Computed values

PBE predicts that Sn2GeSi3N8 [Pm] (-3.6% uniaxial strain along [001]) has an E_strain of 8.868 meV per atom and a uniaxial tensile stress (negative in compression) of -5.623 GPa. PBE predicts that Cd4SSe2Te [P3m1] (-0.75% biaxial strain in the (0001) plane) has an E_strain of 0.931 meV per atom and an average in-plane normal stress (+ tensile, − compressive) of -0.571 GPa. PET-OMAD-S (machine-learned potential) predicts that red lead (Pb3O4) (-2% uniaxial strain along [100]) has an E_strain of 0.443 meV per atom and a uniaxial tensile stress (negative in compression) of -0.267 GPa. PBE predicts that monoclinic TaNb2AsP2 [Cm] (+2% uniaxial strain along [100]) has an E_strain of 3.809 meV per atom and a uniaxial tensile stress (negative in compression) of 3.704 GPa.